First-principles data

Zr4Si4Se3S (#107) by PET-OMAD-S (machine-learned potential) -> Voigt–Reuss–Hill shear modulus 73.82 GPa, modulus of elasticity (Hill average) 181.8 GPa, highest Gamma-point phonon wavenumber of the calculated cell 361.2 cm⁻¹, mixing enthalpy with respect to P4/nmm ZrSiS and P4/nmm ZrSiSe 8.361 meV atom⁻¹, VRH Poisson's ratio 0.232, longitudinal sound velocity v_l (polycrystalline) 6.005 km s⁻¹
Ni5Hf (#65), -3% isotropic strain within the (100) plane by DFT (LDA) (remark: doubtful: the average over energy may be far from the value at the Fermi level itself, and can even change the other way) -> electronic DOS in a window of about ±0.2 eV centered on the Fermi energy 0.944 states/eV per atom
HfCaNa2Te4 (#10) by DFT-r2SCAN (remark: doubtful) -> electron effective mass m* 0.42 m₀
MnCu4In (F-43m), +3% uniaxial strain along [110] by DFT-HSE06 -> softest optical mode frequency at q = 0 (negative if unstable) 74.69 cm⁻¹
Cd3BeS4 (#215), +0.5% isotropic strain within the (001) plane by BLYP+D3(BJ) -> static k value 9.4
HgCdSTe (#8) by r²SCAN-L (remark: doubtful: it includes the strain energy of another functional's geometry) -> formation energy -0.36 eV atom⁻¹
KBe4As3 (P4/mmm) by DFT-PBEsol (remark: doubtful) -> ε_∞ (isotropic average) 9.056, directionally averaged long-wavelength refractive index 3.009
Al2Be2Si2P3N3 (#1) by r²SCAN+D3(BJ) (remark: doubtful) -> hole conductivity effective mass (directional harmonic mean) 0.721 m₀